Compound	Space group	System	Theory	Result
Al2Sr6O	Fm-3m	-	TM	D(E) averaged from about 0.2 eV below to about 0.2 eV above E_F 1.238 states/eV per atom
PtRhCo8	P4/m	+1% biaxial strain in the (001) plane	DFT-r2SCAN	D(E) averaged from about 0.2 eV below to about 0.2 eV above E_F 0.869 states/eV per atom; electron spin polarization in an energy window around E_F -64.66 %; max. atomic spin moment m_s 1.993 μ_B; average in-plane stress (tensile positive) 1.611 GPa
Al6MoNb	P4/mmm	uniaxial ε_[001] = -4.5%, ε_⊥ = 0	HSEsol	D(E) averaged from about 0.2 eV below to about 0.2 eV above E_F 0.302 states/eV per atom; E(ε) − E(0) 32.16 meV atom⁻¹; longitudinal stress in uniaxial tension (+) or compression (−) -15.32 GPa
SnPtRhSc	I-4m2	ε_biax = +4.5% in the (110) plane, all other strains zero	DFT-r2SCAN	D(E) averaged from about 0.2 eV below to about 0.2 eV above E_F 0.482 states/eV per atom; mean Fermi velocity ⟨v_F⟩ 2.738 10⁵ m/s; E(ε) − E(0) 75.68 meV atom⁻¹; average in-plane stress (tensile positive) 14.29 GPa